r2SCAN predicts that N on O's site with added H near the interface of amorphous HfO2 on amorphous InGaZn4O7 (0.5 Å into the amorphous InGaZn4O7 from interface 1) (remark: one site in one model; a metastable level in HSE06; the glass itself may hold the carrier; the passivant doesn't stay bonded at the defect; its depth differs with its charge; the same calculation in HSE06 missed its lab check) has a transition level above valence band of amorphous InGaZn4O7 (+2/+1) of 0.97 eV and a transition level above valence band of amorphous InGaZn4O7 (+1/0) of 0.42 eV.